Simulation summary

Calculations on BaMnAs2O8 (C2/m, no. 12) with r2SCAN+rVV10 (remark: not the ground state; doubtful) yield a m_h* (harmonic average over directions) of 2.603 mₑ.

With r2SCAN meta-GGA, we obtain for the (10-10) surface of Ca2Pd (P-62m) (13.6 Å film) an E_vac − E_F of 2.59 eV.

Calculations on Ti4C2PSe (P-6m2) with PET-OMAD-S (machine-learned potential) yield an E_form of -1.17 eV/atom.

Calculations on neutral H at an interstitial site in Ti3Cu2Al (P4/mmm, no. 123) (simulation box of 24 atoms) with TM yield a N(E) within ~0.4 eV of E_F of 0.997 states/eV per atom.

Calculations on the (010) GeSiO4 surface (Cmmm, no. 65) (9.2-Å-thick slab) with r2SCAN meta-GGA yield a specific surface energy of 1.36 J/m2.

With PBEsol+D3(BJ), we obtain for an As atom occupying a C lattice site (2-fold site) in K3CuC4N4 (R3c, no. 161) (1/8 substitution) a net μ_spin per cell of 1 μB and a maximum local spin moment of 0.160 μB.

With HSE12, we obtain for ScNbGe (I4/mmm) a calculated bandgap of 0.00 eV.

With r2SCAN meta-GGA, we obtain for a neutral vacant Hf site (8-fold site) in Hf4MoPd3 (P4/mmm, no. 123) (simulation box of 32 atoms) an average nearest-neighbor outward relaxation at the defect site of 0.123 Å and a largest host-atom relaxation distance of 0.445 Å.